Simulation summary

a single B adatom on monolayer 1T-ZrS2; r2SCAN+rVV10 (remark: may depend on the cell and k-mesh); distance to the nearest S atom (at its lowest site) 1.90 Å; height above the clean surface's outermost atom (at its lowest site) -0.12 Å; Bader charge (at its lowest site) 0.98 e; magnitude of its Hirshfeld spin moment (at its lowest site) 0.00 μB